When monoclinic Pt2Sc2Zn3 [C2/m] is calculated with r²SCAN, the elastic stiffness constant C11 is 163 GPa, the elastic stiffness constant C12 is 102 GPa, the elastic stiffness constant C13 is 82.3 GPa, the elastic stiffness constant C22 is 191 GPa, the elastic stiffness constant C23 is 108 GPa and the elastic stiffness constant C33 is 155 GPa.
When triclinic C26H18Br2Cl2CuN4O6S2 [P-1] is calculated with r²SCAN+rVV10, the effective mass of electrons in the [110] direction is 3.7 m_0.